Simulation summary

At the DFT-r2SCAN level, melt-quenched amorphous Zr₅₄W₂₈Al₁₈ (remark: a learned potential made the glass) shows a Kubo-Greenwood resistivity at 300 K of 160 μΩ cm. According to DFT-r2SCAN, glassy Ni₅₄Si₃₄B₁₂ (remark: a learned potential made the glass) has a Kubo-Greenwood resistivity at 300 K of 195 μΩ cm. According to DFT-r2SCAN, melt-quenched amorphous Ni₅₅P₂₃Ta₁₇W₅ (remark: a learned potential made the glass) has a Kubo-Greenwood resistivity at 300 K of 189 μΩ cm. According to DFT-r2SCAN, melt-quenched amorphous Zr₆₂B₃₈ (remark: a learned potential made the glass) has a Kubo-Greenwood resistivity at 300 K of 207 μΩ cm. At the DFT-r2SCAN level, glassy W₅₅P₂₄Si₂₁ (remark: a learned potential made the glass) shows a Kubo-Greenwood resistivity at 300 K of 226 μΩ cm. According to DFT-r2SCAN, amorphous Ti39Zr32W29 (remark: a learned potential made the glass; some cells are partly ordered) has a Kubo-Greenwood resistivity at 300 K of 149 μΩ cm. At the DFT-r2SCAN level, melt-quenched amorphous Mo₆₅Ni₃₅ (remark: a learned potential made the glass) shows a Kubo-Greenwood resistivity at 300 K of 113 μΩ cm. According to DFT-r2SCAN, melt-quenched amorphous Cu₃₁Zr₂₇Zn₂₆Si₁₆ (remark: a learned potential made the glass; some cells are partly ordered) has a Kubo-Greenwood resistivity at 300 K of 204 μΩ cm. At the DFT-r2SCAN level, melt-quenched amorphous Ni₆₃B₃₇ (remark: a learned potential made the glass) shows a Kubo-Greenwood resistivity at 300 K of 150 μΩ cm. At the DFT-r2SCAN level, melt-quenched amorphous Zr₄₀Cu₃₅Al₁₅Ni₁₀ (remark: a learned potential made the glass) shows a Kubo-Greenwood resistivity at 300 K of 186 μΩ cm. At the DFT-r2SCAN level, melt-quenched amorphous Ti₅₃Zr₄₇ (remark: a learned potential made the glass; some cells are partly ordered) shows a Kubo-Greenwood resistivity at 300 K of 165 μΩ cm. At the DFT-r2SCAN level, melt-quenched amorphous Zr₆₆Ni₃₄ (remark: a learned potential made the glass) shows a Kubo-Greenwood resistivity at 300 K of 161 μΩ cm. At the DFT-r2SCAN level, amorphous Mo50Si32Ta18 (remark: a learned potential made the glass) shows a Kubo-Greenwood resistivity at 300 K of 174 μΩ cm. At the DFT-r2SCAN level, amorphous Mo50Ni50 (remark: a learned potential made the glass; some cells are partly ordered) shows a Kubo-Greenwood resistivity at 300 K of 116 μΩ cm.